{"formula": "elementary step Mo(PF2)(PF3)3* + * → Mo(PF3)3* + PF2* on Mo(110)", "xc": "r2SCAN+rVV10//rev-vdW-DF2", "remark": "the same calculation in rev-vdW-DF2 missed its lab check", "intrinsic activation energy of the surface step, from the adsorbed reactant [eV]": 0.71}
{"formula": "*SiHOH → *SiOH + *H on t-MoSi2(112) (tetragonal phase, Si-terminated)", "xc": "r2SCAN+rVV10//rev-vdW-DF2", "remark": "the same calculation in rev-vdW-DF2 missed its lab check", "intrinsic activation energy of the surface step, from the adsorbed reactant [eV]": 0.68}
{"formula": "the reaction Mo(N(CH3)2)3(NH3)* → Mo(N(CH3)2)2(NH3)* + N(CH3)2* on Mo/N-terminated β-Mo2N(001)", "xc": "rev-vdW-DF2", "remark": "this method missed its lab check", "intrinsic activation energy of the surface step, from the adsorbed reactant [eV]": 0.17}
{"formula": "N2_ads → 2 N_ads on Ru(0001) (NH precoverage = 5.9 nm⁻²)", "case": "periodic surface cell of 1.02 square nanometres", "xc": "rev-vdW-DF2", "remark": "this method missed its lab check on clean surfaces' barriers; the barrier may be too high, as the path starts above the reactants' lowest state", "intrinsic activation energy of the surface step, from the adsorbed reactant [eV]": 1.95, "activation energy of the reverse reaction from the separately adsorbed products [eV]": 2.68, "ETS relative to the gas-phase reactant [eV]": 1.11, "TS energy shift, covered minus clean surface, gas-referenced [eV]": 0.42}
{"formula": "the reaction C2H5* → CH3* + CH2* on Si-terminated TaSi2(10-12)", "xc": "optB88-vdW//rev-vdW-DF2", "remark": "the same calculation in rev-vdW-DF2 missed its lab check", "intrinsic activation energy of the surface step, from the adsorbed reactant [eV]": 1.84}
{"formula": "the reaction ScBr2* → ScBr* + Br* on Al/Sc-terminated Al3Sc(111)", "xc": "optB88-vdW//rev-vdW-DF2", "remark": "the same calculation in rev-vdW-DF2 missed its lab check", "intrinsic activation energy of the surface step, from the adsorbed reactant [eV]": 0.93}
{"formula": "SiClCH3(a) → SiCH3(a) + Cl(a) on the Si-terminated (10-12) face of NbSi2", "xc": "rev-vdW-DF2", "remark": "this method missed its lab check; only an estimate, as no saddle converged", "intrinsic activation energy of the surface step, from the adsorbed reactant [eV]": 0.17}
{"formula": "surface reaction BBB* → B2* + B* on the Si-terminated MnP-type RhSi(011) surface (axes b < a < c)", "xc": "RPBE//rev-vdW-DF2", "intrinsic activation energy of the surface step, from the adsorbed reactant [eV]": 0.98}
{"formula": "elementary step Ta(NH)Br* → Ta(NH)* + Br* on the N-terminated (10-11) surface of ε-phase TaN", "xc": "r2SCAN+rVV10//rev-vdW-DF2", "remark": "the same calculation in rev-vdW-DF2 missed its lab check", "intrinsic activation energy of the surface step, from the adsorbed reactant [eV]": 0.51}
{"formula": "CH3CHO(a) → CH3CO(a) + H(a) on the Al-terminated (100) face of RuAl", "xc": "rev-vdW-DF2", "remark": "this method missed its lab check", "intrinsic activation energy of the surface step, from the adsorbed reactant [eV]": 0.69, "ETS relative to the gas-phase reactant [eV]": -0.99}
{"formula": "reaction CH3CH2CH* → CH3CH2C* + H* on Si-terminated ZrSi2(021) (axes c < a < b)", "xc": "RPBE//rev-vdW-DF2", "intrinsic activation energy of the surface step, from the adsorbed reactant [eV]": 0.86}
{"formula": "Al(C2H5)3F* dissociation to Al(C2H5)2F* + C2H5* on Al3Ta(110)-Al", "xc": "RPBE//rev-vdW-DF2", "intrinsic activation energy of the surface step, from the adsorbed reactant [eV]": 0.50}
{"formula": "reaction Al(CH3CH(CH2)CH3)2(Cp)* → Al(CH3CH(CH2)CH3)(Cp)* + CH3CH(CH2)CH3* on Al-terminated θ-CuAl2(001)", "xc": "r2SCAN+rVV10//rev-vdW-DF2", "remark": "the same calculation in rev-vdW-DF2 missed its lab check", "intrinsic activation energy of the surface step, from the adsorbed reactant [eV]": 0.44, "ETS relative to the gas-phase reactant [eV]": -0.85}
{"formula": "CCHCH(C)O* → CCHCHO* + C* on Ir(111)", "xc": "rev-vdW-DF2", "remark": "this method missed its lab check", "intrinsic activation energy of the surface step, from the adsorbed reactant [eV]": 0.55}
{"formula": "Ti(NH3)I(ad) → Ti(NH2)(HI)(ad) on TiN(100) (N/Ti-terminated)", "xc": "rev-vdW-DF2", "remark": "this method missed its lab check; the barrier may be too low, as DFT didn't follow the whole path", "intrinsic activation energy of the surface step, from the adsorbed reactant [eV]": 2.26}
{"formula": "reaction acac* → CH3CCHC(CH3)O* + O* on Si-terminated CoSi2(111)", "case": "acac: acetylacetonate", "xc": "RPBE//rev-vdW-DF2", "intrinsic activation energy of the surface step, from the adsorbed reactant [eV]": 0.72}
{"formula": "CH3CC* → CH2CC* + H* on Co(0001)", "xc": "r2SCAN+rVV10//rev-vdW-DF2", "remark": "the same calculation in rev-vdW-DF2 missed its lab check", "intrinsic activation energy of the surface step, from the adsorbed reactant [eV]": 0.76}
{"formula": "reaction Al(N(CH3)2)(C2H5)* → Al(N(CH3)2)* + C2H5* on Al-terminated γ-TiAl(110)", "xc": "r2SCAN+rVV10//rev-vdW-DF2", "remark": "the same calculation in rev-vdW-DF2 missed its lab check; the slab's lower magnetic state isn't used", "intrinsic activation energy of the surface step, from the adsorbed reactant [eV]": 0.92}
{"formula": "SiH2I2(a) → SiH2I(a) + I(a) on the Si-terminated (110) face of Mo3Si", "xc": "optB88-vdW//rev-vdW-DF2", "remark": "the same calculation in rev-vdW-DF2 missed its lab check; it probably has a faster way to split", "intrinsic activation energy of the surface step, from the adsorbed reactant [eV]": 0.16, "ETS relative to the gas-phase reactant [eV]": -1.58}
{"formula": "scission of surface-bound CHC into surface-bound CH and a carbon adatom on the Si termination of NiSi2(111)", "xc": "r2SCAN+rVV10//rev-vdW-DF2", "remark": "the same calculation in rev-vdW-DF2 missed its lab check; the surface itself rearranges", "intrinsic activation energy of the surface step, from the adsorbed reactant [eV]": 2.52}
{"formula": "reaction Ti(CH3CH(CH3)O)4* → Ti(CH3CH(CH3)O)3* + CH3CH(CH3)O* on Si-terminated C49-TiSi2(021) (axes a < c < b)", "xc": "RPBE//rev-vdW-DF2", "remark": "the reactant is unbound in this method, so this means little", "intrinsic activation energy of the surface step, from the adsorbed reactant [eV]": 0.23}
{"formula": "Hf(NH)Cl4* → Hf(NH)Cl3* + Cl* on Hf/N-terminated HfN(100)", "xc": "optB88-vdW//rev-vdW-DF2", "remark": "the same calculation in rev-vdW-DF2 missed its lab check; the program warned about an electronic state; the barrier may be too low, as DFT didn't follow the whole path", "intrinsic activation energy of the surface step, from the adsorbed reactant [eV]": 0.53}
{"formula": "SiH2Cl2(a) → SiH2Cl(a) + Cl(a) on the Si-terminated (110) face of Mo5Si3", "xc": "rev-vdW-DF2", "remark": "this method missed its lab check; it probably has a faster way to split", "intrinsic activation energy of the surface step, from the adsorbed reactant [eV]": 1.06, "ETS relative to the gas-phase reactant [eV]": -0.31}
{"formula": "CF3C(O)CC(CF3)O* → CF2C(O)CC(CF3)O* + F* on Rh(211)", "xc": "r2SCAN+rVV10//rev-vdW-DF2", "remark": "the same calculation in rev-vdW-DF2 missed its lab check; the slab's lower magnetic state isn't used", "intrinsic activation energy of the surface step, from the adsorbed reactant [eV]": 1.01}
{"formula": "the reaction CH3N(C)CHCH* → CH3N(C)CHC* + H* on Al/Co-terminated CoAl(110)", "xc": "r2SCAN+rVV10//rev-vdW-DF2", "remark": "the same calculation in rev-vdW-DF2 missed its lab check; the energy of spin polarization is rev-vdW-DF2's; the program warned about an electronic state; the slab's lower magnetic state isn't used", "intrinsic activation energy of the surface step, from the adsorbed reactant [eV]": 0.29}
{"formula": "reaction Ru(tmm)(CO)2* → Ru(CO)2* + tmm* on Ru/Si-terminated CsCl-type RuSi(110)", "case": "tmm: trimethylenemethane", "xc": "rev-vdW-DF2", "remark": "this method missed its lab check; close to its periodic image, so may depend on the cell's size", "intrinsic activation energy of the surface step, from the adsorbed reactant [eV]": 1.29}
{"formula": "BBB* → B2* + B* on Ni/Si-terminated NiSi(111)", "xc": "rev-vdW-DF2", "remark": "this method missed its lab check; the surface itself rearranges; the saddle has no imaginary mode on a rigid slab; the barrier may be too low, as DFT didn't follow the whole path", "intrinsic activation energy of the surface step, from the adsorbed reactant [eV]": 0.80}
{"formula": "the reaction SiI3CH3* → CH3* + SiI3* on Si-terminated TiSi(210) (axes b < c < a)", "xc": "rev-vdW-DF2", "remark": "this method missed its lab check; an adsorbate has partly split; only an estimate, as no saddle converged; further bonds break past the saddle", "intrinsic activation energy of the surface step, from the adsorbed reactant [eV]": 1.26}
{"formula": "reaction Ni(CH3CH(CH2)CH3)Cl* → NiCl* + CH3CH(CH2)CH3* on Al/Ni-terminated NiAl(110)", "xc": "optB88-vdW//rev-vdW-DF2", "remark": "the same calculation in rev-vdW-DF2 missed its lab check", "intrinsic activation energy of the surface step, from the adsorbed reactant [eV]": 0.68}